Computed values

crystal & space group & theory & remark & magnetic moment per atom [μB per atom] \\
\hline
half-Heusler ZrRhBi & - & r2SCAN+D4 & - & 0.00 \\
tetragonal YMg$_{2}$Ru$_{2}$ & No. 139 & DFT (PBEsol) & - & 0.00 \\
orthorhombic Cs$_{2}$CuAuS$_{3}$ & No. 51 & DFT (r2SCAN) & - & 0.00 \\
tetragonal Th$_{2}$SnH$_{4}$ & No. 140 & DFT (r2SCAN) & - & 0.00 \\
orthorhombic Ca$_{2}$PdB$_{2}$N$_{2}$ & No. 71 & DFT (r2SCAN) & - & 0.00 \\
cubic Y$_{2}$RuH$_{6}$ & No. 225 & DFT (PBEsol) & - & 0.00 \\
monoclinic Te$_{7}$O$_{12}$F$_{4}$ & No. 15 & r2SCAN+rVV10 & - & 0.00 \\
tetragonal PtBeSi & No. 122 & DFT (r2SCAN) & - & 0.00 \\
TlZn2(BO3)Br2 & R3 & DFT (r2SCAN) & - & 0.00 \\
tetragonal ScAlTe & No. 129 & r2SCAN+rVV10 & the magnetic order is undecided & 0.23 \\
orthorhombic SrZnF$_{4}$ & No. 36 & DFT (r2SCAN) & - & 0.00 \\
spinel CdGa$_{2}$O$_{4}$ & No. 227 & hybrid DFT (HSE06) & - & 0.00 \\
rhombohedral Li$_{4}$ZnP$_{2}$ & No. 160 & DFT (r2SCAN) & - & 0.00 \\
AcPt & Pnma & DFT (r2SCAN) & - & 0.00 \\
HgSeO2F & P21/c, no. 14 & r2SCAN+rVV10 & - & 0.00 \\
tetragonal BeSbBr$_{4}$ & No. 112 & r2SCAN+rVV10 & - & 0.00 \\